When Pb2HgSnTeSe3 [Pm] (at 3 GPa) is calculated with DFT-r2SCAN, the cell volume per atom is 27 Å^3/atom.